Computed values

| formula | case | functional | remark | result |
|---|---|---|---|---|
| gas-phase dissociative electron attachment e⁻ + Ti(NEtMe)4 → Ti(NEtMe)3 + NEtMe⁻ | - | ωB97M-V//ωB97X-D3(BJ) | not checked against measurements | thermochemical threshold energy at 0 K 2.68 eV |
| O interstitial in amorphous In-Ga-Zn-O (In:Ga:Zn = 2:1:3) | at a site where it rests at charge 0 as a peroxide ion, with O bonded to In at 2.09 Å, In at 2.19 Å, and O bonded to In at 2.20 Å, Zn at 2.24 Å, Fermi level at the conduction band minimum, against ½O2 | HSE06 hybrid DFT | a learned potential made the glass; not checked against measurements, and a related check on crystals missed; one site in one model | formation energy (charge 0) 0.97 eV; formation energy (charge -2) -0.88 eV |
| 4H-SiC | chlorine-on-carbon substitution (ClC), 4H polytype, charge 0, spin 1/2, on the hexagonal site of C, about Cs symmetry, nucleus: C with 4 Si at 1.88 to 1.89 Å, 4.38 Å from the atom with the most spin | r²SCAN on HSE06 geometries | - | net spin on the atom (in its Voronoi cell) 0.017 electrons |
| *CH2CNH → *CH2CN + *H on NiSi2(111) (Si-terminated) | - | harmonic transition-state theory on r²SCAN+rVV10//rev-vdW-DF2 | the same calculation in rev-vdW-DF2 missed its lab check on barriers | log10 of the forward rate constant in s⁻¹ (200 °C) -2.7; log10 of the forward rate constant in s⁻¹ (300 °C) 0.2; log10 of the forward rate constant in s⁻¹ (400 °C) 2.3; log10 of the backward rate constant in s⁻¹ (300 °C, per site at unit coverages) 1.4; log10 of the reaction probability per collision from the gas (300 °C) -0.1 |